First-principles data

Crystal	Symmetry	Method	Result
V-Mo-Ni compound V₅Mo₄Ni	P4/mmm	r2SCAN	unscreened Drude ħω_p 5.02 eV; minimum principal-axis bare plasma energy ħω_p,min 4.08 eV; ħω of the lowest plasmon 11.55 eV; quasi-static Q_LSPR (−ε_1/ε_2) at 633 nm 0.15; opaque-surface solar absorptance α_sol 33 %; daylight transmission at 10 nm thickness 16 %
Zr2Mo2C3	C2/m	r2SCAN	unscreened Drude ħω_p 4.01 eV; minimum principal-axis bare plasma energy ħω_p,min 3.61 eV; ħω of the lowest plasmon 21.35 eV; opaque-surface solar absorptance α_sol 47 %; daylight transmission at 10 nm thickness 22 %; energy width ΔE of the hyperbolic window 0.00 eV
Ho-Mg compound Ho₅Mg₂₄	I4̄3m	r2SCAN	unscreened Drude ħω_p 2.78 eV; ħω of the lowest plasmon 11.31 eV; quasi-static Q_LSPR (−ε_1/ε_2) at 633 nm 1.1; opaque-surface solar absorptance α_sol 26 %; daylight transmission at 10 nm thickness 26 %; avg. Im ε_inter for λ from 800 to 2500 nm 57
Heusler CuAuZn₂	-	r2SCAN	unscreened Drude ħω_p 9.39 eV; ħω of the lowest plasmon 13.02 eV; quasi-static Q_LSPR (−ε_1/ε_2) at 633 nm 7.5; opaque-surface solar absorptance α_sol 18 %; daylight transmission at 10 nm thickness 59 %; avg. Im ε_inter for λ from 800 to 2500 nm 10
Ba₂Mg₄Ge₃Si	P4̄m2	r2SCAN	unscreened Drude ħω_p 4.24 eV; minimum principal-axis bare plasma energy ħω_p,min 0.63 eV; ħω of the lowest plasmon 11.89 eV; opaque-surface solar absorptance α_sol 50 %; daylight transmission at 10 nm thickness 32 %; energy width ΔE of the hyperbolic window 1.09 eV
B20 PdGa	-	r2SCAN	unscreened Drude ħω_p 4.71 eV; ħω of the lowest plasmon 13.76 eV; opaque-surface solar absorptance α_sol 42 %; daylight transmission at 10 nm thickness 17 %; avg. Im ε_inter for λ from 800 to 2500 nm 30
La6ScZn5	Cmmm	r2SCAN	unscreened Drude ħω_p 2.47 eV; minimum principal-axis bare plasma energy ħω_p,min 2.36 eV; ħω of the lowest plasmon 11.67 eV; quasi-static Q_LSPR (−ε_1/ε_2) at 633 nm 0.38; opaque-surface solar absorptance α_sol 36 %; daylight transmission at 10 nm thickness 24 %
Mg-Nb-Ir compound Mg₂NbIr₃	Cmmm	r2SCAN	unscreened Drude ħω_p 2.60 eV; minimum principal-axis bare plasma energy ħω_p,min 1.69 eV; ħω of the lowest plasmon 18.26 eV; opaque-surface solar absorptance α_sol 45 %; daylight transmission at 10 nm thickness 21 %; energy width ΔE of the hyperbolic window 0.00 eV
LiBa2Pb6	Fm-3m	r2SCAN	unscreened Drude ħω_p 2.97 eV; ħω of the lowest plasmon 10.49 eV; quasi-static Q_LSPR (−ε_1/ε_2) at 633 nm 0.27; opaque-surface solar absorptance α_sol 35 %; daylight transmission at 10 nm thickness 17 %; avg. Im ε_inter for λ from 800 to 2500 nm 43
BaCa2Pt2	I4/mmm	r2SCAN	unscreened Drude ħω_p 2.65 eV; minimum principal-axis bare plasma energy ħω_p,min 2.40 eV; ħω of the lowest plasmon 6.57 eV; opaque-surface solar absorptance α_sol 52 %; daylight transmission at 10 nm thickness 46 %; energy width ΔE of the hyperbolic window 0.00 eV
Mg-Rh-Hg compound Mg₂RhHg₂	I4/mmm	r2SCAN	unscreened Drude ħω_p 6.26 eV; minimum principal-axis bare plasma energy ħω_p,min 5.78 eV; ħω of the lowest plasmon 7.43 eV; quasi-static Q_LSPR (−ε_1/ε_2) at 633 nm 0.73; opaque-surface solar absorptance α_sol 29 %; daylight transmission at 10 nm thickness 23 %
PaRuZn2	P21/m	r2SCAN	unscreened Drude ħω_p 2.60 eV; minimum principal-axis bare plasma energy ħω_p,min 2.13 eV; ħω of the lowest plasmon 14.66 eV; opaque-surface solar absorptance α_sol 45 %; daylight transmission at 10 nm thickness 19 %; energy width ΔE of the hyperbolic window 0.00 eV